| formula | case | method | remark | result |
|---|---|---|---|---|
| amorphous ZnSnO3 | reaction Sn-O + H2O → Sn-OH + H-O of one molecule with one Sn-O bond, at one 2.15 Å bond picked for a low transition state, with the attacked Sn bonded to 6 O, and the leaving O to 2 Sn and 1 Zn at angles of 102° and 103° to the bond | transition-state theory on r²SCAN+rVV10 | not checked against measurements; a learned potential made the glass; other bonds change too; the search is unsure in glasses with a metal; the attacked bond doesn't fully break; no tunnelling or back reaction | log10 of the rate constant in s⁻¹ (once the molecule is beside the bond, 400 °C) 8.1; log10 of the rate per bond in s⁻¹ (in equilibrium with the gas at 1 bar, 400 °C) 2.9; log10 of the rate constant in s⁻¹ (once the molecule is beside the bond, 900 °C) 10.4; log10 of the rate per bond in s⁻¹ (in equilibrium with the gas at 1 bar, 900 °C) 3.6 |
| outward diffusion of O at the Si-terminated NbSi2(10-12) surface | 1.0 O atoms/nm², from its most stable site up to 2.15 Å deep to that on the surface | BEEF-vdW + harmonic transition-state theory on rescaled rev-vdW-DF2 geometries and vibrations | not checked against measurements; the saddle leads to a state with a displaced host atom | log10 of the rate constant in s⁻¹ (200 °C) 11.9; log10 of the rate constant in s⁻¹ (300 °C) 12.1; log10 of the rate constant in s⁻¹ (400 °C) 12.2 |
| inward diffusion of H at the Sc-terminated ScSi(010) surface | axes c < a < b, the most weakly bound atom of an adsorbed layer of 10.3 H atoms/nm² (6 per cell), with the others left on the surface, from its most stable site on the surface to that up to 2.15 Å deep, no tunneling | r²SCAN+rVV10 + harmonic transition-state theory on rescaled rev-vdW-DF2 geometries and vibrations | not checked against measurements | log10 of the rate constant in s⁻¹ (200 °C) 1.4; log10 of the rate constant in s⁻¹ (300 °C) 3.5; log10 of the rate constant in s⁻¹ (400 °C) 4.9 |
| diffusion of H toward the bulk at the Si/Ti-terminated Ti5Si3(0001) surface | most weakly bound H of a 10.4 atoms/nm² adlayer (5 per cell), others left on the surface, from its most stable site ≤2.15 Å deep to the most stable one 2.15–4.3 Å deep, no tunneling | BEEF-vdW + harmonic transition-state theory on rescaled rev-vdW-DF2 geometries and vibrations | not checked against measurements | log10 of the rate constant in s⁻¹ (200 °C) 8.9; log10 of the rate constant in s⁻¹ (300 °C) 9.7; log10 of the rate constant in s⁻¹ (400 °C) 10.1 |
| O diffusion toward the bulk at the Ru(10-11) surface | O overlayer of areal density 10.6 nm⁻² (7 atoms per cell), most weakly held atom penetrating from its optimal site on the surface to its optimal site no more than 2.15 Å beneath it, remainder left adsorbed | r²SCAN+rVV10 + harmonic transition-state theory on rescaled rev-vdW-DF2 geometries and vibrations | not checked against measurements | log10 of the rate constant in s⁻¹ (200 °C) -15.2; log10 of the rate constant in s⁻¹ (300 °C) -10.4; log10 of the rate constant in s⁻¹ (400 °C) -7.0 |
| H diffusion toward the bulk at the Mo(111) surface | 5 H per cell (9.7 nm⁻²), the most weakly adsorbed one diffusing from its most stable surface site to the most stable site within 2.15 Å depth while the others stay on the surface, no tunneling | r²SCAN+rVV10 + harmonic transition-state theory on rescaled rev-vdW-DF2 geometries and vibrations | not checked against measurements | log10 of the rate constant in s⁻¹ (200 °C) -0.7; log10 of the rate constant in s⁻¹ (300 °C) 1.7; log10 of the rate constant in s⁻¹ (400 °C) 3.3 |
| outward C diffusion at Al-terminated θ-CuAl2(001) | 1.4 C atoms/nm², from the lowest-energy site at a depth of 2.15–5 Å to the lowest-energy site within 2.15 Å below the surface | RPBE + harmonic transition-state theory on rescaled rev-vdW-DF2 geometries and vibrations | not checked against measurements | log10 of the rate constant in s⁻¹ (200 °C) 7.4; log10 of the rate constant in s⁻¹ (300 °C) 8.4; log10 of the rate constant in s⁻¹ (400 °C) 9.1 |